Within RPBE//rev-vdW-DF2, the reaction 2 Ru(C6H6)(chd)(g) + 6 SiH3Cl(g) → Ru2Si3(s) + 2 C6H6(g) + 3 SiCl2(g) + 6 C2H2(g) + 11 H2(g) (chd: 1,3-cyclohexadiene) (remark: this method missed its lab check, putting depositions too far uphill) is found to have an electronic reaction energy of 11.41 eV, a reaction free energy with each gas at 1 bar (200 °C) of 0.69 eV, a reaction free energy with each gas at 1 bar (300 °C) of -1.25 eV and a reaction free energy with each gas at 1 bar (400 °C) of -3.21 eV.

N$_{\mathrm{i}}$ in InGaZnO$_{4}$ [No. 10] (Ga and Zn ordered in rows, charge +1, spin 1, about Cs symmetry, nucleus: Ga with 5 O at 1.87 to 2.11 Å, 2.59 Å from the atom with the most spin) was studied in DD-PBE0 on HSE06 geometries (remark: this charge is never the stable one; the isotropic part lacks core polarization), where its isotropic ⁶⁹Ga hyperfine coupling a equals 17.0 MHz and its axial ⁶⁹Ga hyperfine coupling b (A∥ = a + 2b) equals 2.15 MHz.

Within LC-ωPBE-D3(BJ)/SMD//B3LYP-D4, the aqueous cleavage of the Ga-O bond of [Ga(OH)3-OSi(OH)3]⁻ (a cluster model of a silicate of Ga) by acid hydrolysis with H3O⁺ (3 further explicit waters, etchant at 1 mol/L, hydrolysis) (remark: this method missed its lab check; the metal has fewer neighbors than in many solids, so may react far more easily than its film; the metal may hold too few waters; ωB97M-V's barriers on metals are below measured ones; forms with a further bridge, which can be much lower, were left out) is found to have a Gibbs energy barrier at 25 °C (largest rise from the reactants or any minimum reached first) of 35.7 kJ/mol and a log10 of the Eyring rate per bond in s⁻¹ (25 °C, 1 mol/L of etchant) of 6.5.

Interstitial Co in BN [F-43m] was studied in DFT-r2SCAN, where its distance from the Co atom to its nearest neighbour, B (charge +3) equals 1.84 Å, its distance from the Co atom to its nearest neighbour, B (charge +2) equals 1.79 Å, its distance from the Co atom to its nearest neighbour, B (charge +1) equals 1.74 Å, its distance from the Co atom to its nearest neighbour, N (charge 0) equals 1.76 Å and its distance from the Co atom to its nearest neighbour, N (charge -1) equals 1.69 Å.

Within transition-state theory on RPBE//r2SCAN+rVV10, the reaction O-MoCl4* + H2O → O-MoCl3(OH)* + HCl (co-reactant's ligand exchange; following O-H* + MoCl5 → O-MoCl4* + HCl; the grafted Mo is bonded to two O of the surface) on monoclinic HfO$_{2}$($\bar{1}$11) ALD starting surface with 2.3 terminal hydroxyls and 2.3 bridging hydroxyls (OH) per nm² (slab model with a 1.31 nm² lateral cell) (remark: r2SCAN+rVV10 missed its lab check on barriers; a higher saddle may lie on the way; the barrier may be largely the molecule's release from another site) is found to have a log10 of the rate of crossing the barrier in s⁻¹ (from the gas at 1 Torr, per free site, 300 °C) of -7.1, a log10 of the rate of crossing the barrier in s⁻¹ (from the gas at 1 Torr, per free site, 400 °C) of -5.7, a log10 of the rate constant of crossing the barrier in s⁻¹ (from the adsorbed state, 100 °C) of -11.1, a log10 of the rate constant of crossing the barrier in s⁻¹ (from the adsorbed state, 200 °C) of -6.0, a log10 of the rate constant of crossing the barrier in s⁻¹ (from the adsorbed state, 300 °C) of -2.6 and a log10 of the rate constant of crossing the barrier in s⁻¹ (from the adsorbed state, 400 °C) of -0.3.

Within r2SCAN + T-matrix and Boltzmann transport, Cd$_{\mathrm{Si}}$ in 3C-SiC (defect density 1e20 cm-3, +1 charge state, 3 unpaired spins, electron-phonon scattering not included) (remark: this method missed its lab check on dopants that give free carriers; the defect's scattering is probably a little low; leaves out scattering by the defect's spin or reorientation) is found to have a mean phonon-defect scattering rate from the force-constant change alone (2 THz) of 0.25 ns⁻¹, a mean phonon-defect scattering rate from the force-constant change alone (3 THz) of 1.4 ns⁻¹, a mean phonon-defect scattering rate from the force-constant change alone (4 THz) of 5.2 ns⁻¹, a mean phonon-defect scattering rate from the force-constant change alone (6 THz) of 71 ns⁻¹, a mean phonon-defect scattering rate from the force-constant change alone (8 THz) of 140 ns⁻¹ and a mean phonon-defect scattering rate from the force-constant change alone (12 THz) of 79 ns⁻¹.

a T-phase (P42/nmc) Hf$_{0.5}$Zr$_{0.5}$O$_{2}$ (101) film with 5 layers of metal ions and vacuum on both sides (indexed on a 3.6 × 3.6 × 5.2 Å cell, Hf and Zr in alternate planes, in-plane lattice relaxed, with areas as cut, bare) was studied in one-shot HSE06 on r2SCAN+rVV10 orbitals and geometries (remark: not checked against measurements), where its surface energy (mean of both faces) equals 1.02 J/m2, its energy relative to the bulk monoclinic (P21/c) phase equals 412.8 meV per cation and its energy of the crystal that it was cut from relative to the bulk monoclinic (P21/c) phase equals 125.9 meV per cation.

Within rev-vdW-DF2, the band of the O-H stretch of hydrogen-bonded OH bonded to two Al and Hf (the lower in wavenumber of 2 such; one mode per cell) at the reacting site after the step O-HfCl3* + H2O → O-HfCl2(OH)* + HCl (earlier: HfCl4 binds at O-H and loses Cl as HCl) on hydroxylated α-Al$_{2}$O$_{3}$(0001) with a bridging OH density of 15.3 nm⁻² (computational cell 1.4 nm² in area) (remark: not checked against measurements; the product may have lower forms) is found to have an infrared intensity (per cell, field normal to the surface) of 5.5 km/mol.

Within HSE06-D3(BJ)//r2SCAN+rVV10, the reaction BH3(g) + H* → BH2* + H2(g) (exchange with a surface group; the two bonds swap partners) at a surface Ge atom on H-covered Ge(111) (1.25 nm² cell) (remark: not checked against measurements) is found to have a reaction energy (from the separated reactants to the separated products) of -0.05 eV.

Within r2SCAN+rVV10//rev-vdW-DF2, bond scission in CH$_{4}$* yielding CH$_{3}$* + H* on Si-terminated TiSi(210) (axes chosen so that b < c < a) (remark: the same calculation in rev-vdW-DF2 missed its lab check) is found to have an activation barrier from the adsorbed reactant of 1.20 eV and an energy of the transition state relative to the gas-phase reactant of 0.91 eV.

the decomposition step of surface-bound cyclic C(CH$_{2}$CH$_{3}$)CH$_{2}$CH$_{2}$CH$_{2}$CH to cyclic C(CH$_{2}$CH$_{3}$)CH$_{2}$CH$_{2}$CHCH plus adsorbed H on Mo(110) was studied in optB88-vdW//rev-vdW-DF2 (remark: the same calculation in rev-vdW-DF2 missed its lab check), where its activation barrier from the adsorbed reactant equals 0.42 eV and its energy of the transition state relative to the gas-phase reactant equals -1.20 eV.

Within LAK on r2SCAN geometries, an O atom (bonded to 3 In and 1 Ga; 3.26 Å from the defect) at interstitial H (charge -1; as a hydroxyl; nearest metals Zn at 2.3 Å, In at 2.6 Å, In at 2.7 Å, In at 3.0 Å and In at 3.0 Å) in amorphous In-Ga-Zn oxide (In:Ga:Zn = 2:1:1) (remark: such values missed their lab check; a learned potential made the glass; it may ionize in a larger cell; metals trap two of the electrons, and in HSE06 such forms are almost never as stable as charge +1) is found to have a quadrupole coupling C_Q of ¹⁷O of -3.17 MHz.

Within DFT-PBEsol, (Ga, Ta) co-doped rutile TiO$_{2}$ with 1 Ga and 1 Ta on Ti sites in 16 formula units (lowest arrangement found, stress-free, space group Fmmm, the ideal rutile cell's axes a ≤ b, single domain at 0 K and fixed strain) (remark: the same calculation in r2SCAN+rVV10 missed its lab check; its symmetry isn't settled; undoped rutile TiO2 comes out much too soft) is found to have a permittivity between fields of ±1 MV/cm (along b) of 230, a polarization induced by 1 MV/cm (along b) of 20.24 μC/cm² and an energy density stored at 1 MV/cm (along b) of 6.76 J/cm³.

Within r2SCAN+rVV10, Si on Mo's site in free-standing monolayer 2H-MoS2 is found to have a most stable charge with Fermi level in mid gap of 0.00 e.

The reaction PH2(tBu) → PH(tBu)* + H* (opening one of the surface's Si-O bonds; PH2(tBu) = (tert-butyl)phosphine) on dried amorphous SiO2, with strained, exposed Si and 1.4 free OH per nm² (1.45 nm² cell, gas at 10 Pa) was studied in transition-state theory on optB88-vdW//r2SCAN+rVV10 (remark: r2SCAN+rVV10 missed its lab check on sticking probabilities; one patch of a glass that a learned potential made; the slab has a lower form; with estimated vibrations), where its log10 of the rate constant of the reaction from the adsorbed state in s⁻¹ (250 °C) equals 0.7.

Within B2GP-PLYP-D3(BJ)//ωB97X-D3(BJ), the gas-phase dissociative electron attachment e⁻ + Ti(vinyl)Cl3 → TiCl3⁻ + C2H3 (remark: not checked against measurements) is found to have a thermochemical threshold energy at 0 K of 0.73 eV.